First-principles data

Formula, Space group, Method, Result
potassium hafnium zirconium fluoride (K4HfZrF12), C2, SevenNet-l3i5 (machine-learned potential), shear modulus (Hill average) 17.15 GPa; Young's modulus (Hill average) 45.06 GPa; highest zone-centre vibration of the computed cell 523.2 cm⁻¹; energy of mixing from K2HfF6 and K2ZrF6 in the C2/c structure -0.035 meV/atom; Poisson's ratio (Hill average) 0.314; longitudinal speed of sound in a polycrystal 3.978 km/s
yttrium indium aluminum oxide (YInAl2O6), Imm2, SevenNet-l3i5+D3(BJ) (machine-learned potential), shear modulus (Hill average) 97.24 GPa; Young's modulus (Hill average) 249.3 GPa; highest zone-centre vibration of the computed cell 742.1 cm⁻¹; energy of mixing from YAlO3 and InAlO3 in the Imma structure 8.505 meV/atom; Poisson's ratio (Hill average) 0.282; longitudinal speed of sound in a polycrystal 7.446 km/s
intermetallic Au2Cu5, C2/m, PET-OMat-S (machine-learned potential), shear modulus (Hill average) 24.74 GPa; Young's modulus (Hill average) 69.95 GPa
In3Ga4P2As5, R3m, PET-OMAD-S (machine-learned potential), shear modulus (Hill average) 30.90 GPa; Young's modulus (Hill average) 79.42 GPa; elastic constant C11 107.9 GPa; elastic constant C12 39.75 GPa; elastic constant C13 34.02 GPa; elastic constant C33 123.4 GPa
HfTa2C3, Immm, MACE-MPA-0 (machine-learned potential), shear modulus (Hill average) 231.2 GPa; Young's modulus (Hill average) 568.7 GPa
Ga2AlPSb2, P3m1, PET-OMAD-S (machine-learned potential), shear modulus (Hill average) 28.88 GPa; Young's modulus (Hill average) 73.94 GPa; elastic constant C11 97.13 GPa; elastic constant C12 36.24 GPa; elastic constant C13 30.99 GPa; elastic constant C33 115.0 GPa
intermetallic Fe3Co2Ni, P4/mmm, MACE-MPA-0 (machine-learned potential), shear modulus (Hill average) 79.81 GPa; Young's modulus (Hill average) 210.1 GPa; elastic constant C11 242.2 GPa; elastic constant C12 169.6 GPa; elastic constant C13 164.6 GPa; elastic constant C33 234.6 GPa
Be2Pb2As3P, R3m, PET-OMAD-S (machine-learned potential), shear modulus (Hill average) 28.39 GPa; Young's modulus (Hill average) 73.44 GPa; elastic constant C11 101.3 GPa; elastic constant C12 35.25 GPa; elastic constant C13 34.99 GPa; elastic constant C33 122.7 GPa